Computed values

amorphous InGaZnO4 quenched at 3 K/ps, random O atom, pristine by r²SCAN with half a core hole (remark: such values missed their lab check; a learned potential made the glass) -> onset of the O K-edge absorption (where the cross-section reaches 0.25 Mb, with 1 eV broadening, calibrated to ZnO's measured peak, mean over the 3 sites where it's bonded to 2 In, 1 Ga and 1 Zn) 531.91 eV, onset of the O K-edge absorption (where the cross-section reaches 0.25 Mb, with 1 eV broadening, calibrated to ZnO's measured peak, mean over the 3 sites where it's bonded to 3 In and 1 Ga) 531.95 eV, onset of the O K-edge absorption (where the cross-section reaches 0.25 Mb, with 1 eV broadening, calibrated to ZnO's measured peak, mean over the 3 sites where it's bonded to 1 In, 1 Ga and 1 Zn) 531.85 eV, centroid of the O K-edge absorption (over 528 to 548 eV, with 1 eV broadening, calibrated to ZnO's measured peak, mean over 32 sites) 538.83 eV, centroid of the O K-edge absorption (over 528 to 548 eV, with 1 eV broadening, calibrated to ZnO's measured peak, lowest of 32 sites) 537.80 eV, centroid of the O K-edge absorption (over 528 to 548 eV, with 1 eV broadening, calibrated to ZnO's measured peak, highest of 32 sites) 539.46 eV